First-principles data

At the Boltzmann equation in r²SCAN+U level, V6Si4O17 (P1) (temperature: 300) (remark: without scattering by spins) shows a mean lattice thermal conductivity at 300 K by the Boltzmann equation in r2SCAN+U of 7.32 W/(m K), a lattice thermal conductivity in r2SCAN+U at 300 K in the worst direction of 3.22 W/(m K) and a ratio of the lattice thermal conductivity in r2SCAN+U at 300 K in the best direction to that in the worst of 3.2. At the r²SCAN level, Al4Gd4O11 (Pm) shows a net moment of 0.00 μB/atom. At the HSE06, on the structure from r²SCAN+D4 level, tellurium disulfide (TeS2) (R-3m) shows an electronic permittivity in HSE06 of 13.65. According to phonons at Γ and the response to a field (r²SCAN+rVV10), InSbTe (Pnma) (temperature: 600, bands: hse06, carriers: electrons, doping: 19) has a static permittivity, as AMSET was given it of 14.5 and a polar phonon's effective energy of 18 meV. At the r²SCAN+rVV10 level, the (101) surface of AlBaON (Pbca) (remark: perhaps lowered by a distortion) shows a surface energy of 1.06 J/m2. According to r²SCAN, Al9Co3Y2 (Cmcm) has a shear modulus of 85 GPa and a Young's modulus of 206 GPa. According to r²SCAN, Fe2Ni3Al (Cmmm) has a computed band gap of 0.00 eV. At the r²SCAN level, yttrium zirconate pyrochlore shows a bulk modulus of 177 GPa. According to r²SCAN, Hf4Cr3Na2Si3O24 (P1) (remark: without LO-TO splitting) has a top optical phonon of 1116 cm-1. At the r²SCAN level, Nb4LaO6 (P4/mmm) shows a net moment of 0.00 μB/atom. At the a fit to the RPA's screening (on r²SCAN's bands) level, rhodium(III) oxide (Rh2O3) (R-3c) shows an inverse range of the screening of 1.50 Å⁻¹. At the r²SCAN level, the (10-11) surface of ReWSi2 (P-6m2) shows a surface energy of 2.63 J/m2. According to HSE, Cd2OS (I-42d) has a computed least direct gap of 1.32 eV, a computed band gap with spin-orbit coupling of 1.32 eV, a density of 5.58 g/cm³ and an energy above competing phases of 46 meV/atom. In experiments on CrB2 (P6/mmm), the work function is 3.36 eV (probably effective work function, thermionic emission). At the GGA-PBEsol level, the (01-12) surface of chromium diboride (CrB2) (R-3m) (no spin) shows a work function of 4.31 eV. According to r²SCAN, Mg3AlHf12C4N12 (Im-3m) has a ratio of the second-greatest to the greatest of the three principal plasma energies of 1, a share of sunlight that a flat surface absorbs of 52 %, a transmittance of daylight through a film 200 nm thick of 3 %, a plasmonic quality −ε1/ε2 at 555 nm of 0.00, a reflectance at 555 nm of 12 % and a contrast of the reflectance between polarisations at 555 nm of 0 points. At the r²SCAN level, Ba6PtGeBi (P-6) shows an energy of formation of -0.67 eV/atom.